hydroxylated (101) surface of α-cristobalite SiO$_{2}$, 4.9 OH nm⁻², all single silanols, reaction O-SbBr2* + H2O → O-SbBr(OH)* + HBr (co-reactant's ligand exchange; following O-H* + SbBr3 → O-SbBr2* + HBr; the grafted Sb is bonded to one O of the surface), 1.63 nm² cell; r2SCAN+rVV10; zero-point energy correction to the activation energy from the adsorbed state: -0.13 eV; ΔZPE of the transition state relative to the separated reactants: -0.01 eV; ΔZPE_ads before reaction: 0.13 eV; difference in zero-point energy between the separated products and the separated reactants (products minus reactants): -0.04 eV
W(110), with half a layer of O in threefold hollows (2×1), reaction H2O → OH* + H* (dissociative adsorption), 1.13 nm² cell; r2SCAN+rVV10; zero-point energy correction to the activation energy from the adsorbed state: -0.12 eV; ΔZPE of the transition state relative to the separated reactants: -0.03 eV; ΔZPE_ads before reaction: 0.09 eV; difference in zero-point energy between the product and the separated reactants (product minus reactants): 0.08 eV
slab of Ge(110) whose top-layer atoms are each capped with one H, etch step (*Ge)(*GeH)2GeH + Br(g) → (*Ge)(*GeH)2Ge• + HBr(g) (Br• taking H), 1.36 nm² cell; r2SCAN+rVV10 (remark: other bonds change too; the etchant has already bound at the start; the saddle may be that of another motion); zero-point correction to the activation barrier (from the start of the path): -0.02 eV
diamond(100)-(2×1), with one F on each dimer atom, etch step F(g) → F (on the site's own C), with the surface's C-C parted (the first reaction of F• near the C-C back bond of (*C)2(*CF)CF), 1.01 nm² cell; r2SCAN+rVV10; zero-point correction to the activation barrier from the adsorbed state: 0.00 eV; zero-point correction to the apparent activation barrier, measured from the separated reactants: 0.01 eV; zero-point energy correction to the pre-reaction adsorption energy: 0.01 eV; reaction ZPE change, ΔZPE_rxn (product minus separated reactants): 0.09 eV
uncovered Ti(0001) surface, reaction AlMe3 → AlMe2* + Me* (dissociative adsorption), 1.19 nm² cell; r2SCAN+rVV10 (remark: r2SCAN+rVV10's magnetism here may be an artefact); zero-point energy correction to the activation energy from the adsorbed state: 0.01 eV; ΔZPE of the transition state relative to the separated reactants: -0.13 eV; ΔZPE_ads before reaction: -0.14 eV
Si(100)-(2×1), with one Cl on each dimer atom, etch step (*Si)2(*SiCl)SiCl + CF3(g) → (*Si)2SiCl(CF3) + *SiCl• (CF3• breaking the Si-Si dimer bond), 1.18 nm² cell; r2SCAN+rVV10; ZPE correction to the activation energy from the adsorbed state: 0.01 eV; ZPE(TS) − ZPE(separated reactants): 0.01 eV; ZPE correction to E$_{ads}$ (before reaction): 0 eV; ΔE$_{ZPE}$ for forming the product from the separated reactants: 0.05 eV
hydroxylated α-phase Al$_{2}$O$_{3}$(0001) at 15.3 bridging OH per nm², reaction O-WF5* + H2O → O-WF4(OH)* + HF (co-reactant's ligand exchange; following O-H* + WF6 → O-WF5* + HF; the grafted W is bonded to one O of the surface), 1.37 nm² cell; r2SCAN+rVV10; zero-point energy correction to the activation barrier from the adsorbed state: -0.05 eV; zero-point energy of the transition state relative to that of the isolated reactants: 0.04 eV; ZPE correction to E$_{ads}$ (before reaction): 0.09 eV
hydroxylated wurtzite ZnO(10-10), with 3.0 terminal OH, 3.0 bridging OH and 3.0 H2O per nm², reaction O-H* + ZrCp(NMe2)3 → O-Zr(C5H5)(NMe2)2* + HNMe2 (first ligand exchange), 1.34 nm² cell; r2SCAN+rVV10 (remark: the saddle covers only a later part of the step; the saddle may be that of another motion); ΔZPE‡ from the initial state of the path: 0.02 eV; ΔZPE of the transition state relative to the separated reactants: 0.10 eV
hydroxylated hexagonal La2O3(0001), with 10.0 OH per nm², reaction O-La(iPrCp)2* + H2O → O-La(iPrCp)(OH)* + iPrCpH (co-reactant's ligand exchange; following O-H* + La(iPrCp)3 → O-La(iPrCp)2* + iPrCpH; the grafted La is bonded to one O and two OH of the surface), 1.20 nm² cell; r2SCAN+rVV10; zero-point energy correction to the activation energy from the adsorbed state: -0.13 eV; ΔZPE of the transition state relative to the separated reactants: -0.04 eV; ΔZPE_ads before reaction: 0.09 eV; difference in zero-point energy between the separated products and the separated reactants (products minus reactants): 0.07 eV
Ge(001)-(2×1):H surface, apart from the reacting sites, reaction SiH2Cl2(g) → SiH2Cl* + Cl* (dissociative adsorption; SiH2Cl goes to the Ge atom and Cl to the Ga atom) at the two atoms of one dimer (bare Ge and bare Ga), 2.56 nm² cell; r2SCAN+rVV10; zero-point energy correction to the activation energy from the adsorbed state: -0.02 eV; ΔZPE of the transition state relative to the separated reactants: 0.00 eV; ΔZPE_ads before reaction: 0.02 eV; difference in zero-point energy between the product and the separated reactants (product minus reactants): -0.01 eV
GaN(0001) with NH$_{2}$ (θ = 0.75) and NH$_{3}$ (θ = 0.25) coadsorbed on separate surface Ga atoms, etch step *Ga + *NH2 + HF(g) + NH3(g) → *Ga-F + NH3(g) + NH3(g) (HF turning NH2 into NH3, with NH3 as the proton's relay), 1.05 nm² cell; r2SCAN+rVV10 (remark: the polar slab has an unscreened field); zero-point correction to the activation barrier (from an intermediate): 0.01 eV; zero-point correction to the apparent activation barrier, measured from the separated reactants: 0.24 eV; zero-point energy correction to the co-adsorption energy of the reactant pair before reaction: 0.17 eV; reaction ZPE change, ΔZPE_rxn (separated products minus separated reactants): 0.01 eV
otherwise clean Si(001)-2×1, with its top layer of Ge, reaction SbH* → Sb* + H* (decomposition of an adsorbed fragment; the group's H moves to a surface Ge atom that is two bonds from its site) bridging the two atoms of one dimer (Ge and Ge), 2.36 nm² cell; r2SCAN+rVV10; ZPE correction to the forward activation energy: -0.04 eV